At the PBEsol level, the (010) CdHg₄ZnSe₆ surface in Cm, No. 8 (19.2 Å film) shows a theoretical Eg (direct) of 0.259 eV.

According to HSE06@PBE, the (112̄0) Na₃LiS₄ surface in P6̄m2, No. 187 (8.6 Å film) has a theoretical Eg (direct) of 2.379 eV.